Calculated properties

Within LAK, orthorhombic SiPdGe in Pnma (remark: doubtful: it includes the strain energy of another functional's geometry) is found to have a formation energy of 0.04 eV atom⁻¹.
Within r²SCAN, cubic CsNa2P in Fm-3m is found to have an average volume per atom of 27.2 Å3/atom.
monoclinic CrMoFe2As4 in Pm was studied in r²SCAN, where its magnetization M equals 0.92 μ_B/atom.
rhombohedral IrCo2AgAl4 in R-3m was studied in MACE-MPA-0 (machine-learned potential), where its elastic constant C44 equals 48.34 GPa, its Poisson's ratio (Voigt–Reuss–Hill average) equals 0.341, its polycrystalline longitudinal sound velocity equals 5.406 km s⁻¹, its transverse sound velocity v_t of the polycrystalline aggregate equals 2.654 km s⁻¹ and its Debye characteristic temperature from elastic data equals 374.5 K.
tetragonal NaZn2AlSe4 in I-42m was studied in SG4, where its minimum optical phonon frequency ω_min at the Γ point (imaginary modes negative) equals 49.39 cm^-1.
hexagonal CoIr3Ge2 in P-6m2 was studied in v2-sregTM, where its electronic DOS in a window of about ±0.2 eV centered on the Fermi energy equals 0.606 states/eV per atom.
monoclinic stannic bromide in C2/c (at p = 8 GPa) was studied in HSE06+D3, where its m_e* equals 0.42 m_e.
C7H8O2Te in P-1 (at 2 GPa) was studied in r2SCAN+D3(BJ)-ATM (remark: doubtful: the cell isn't fully relaxed), where its average volume per atom equals 9.4 Å3/atom.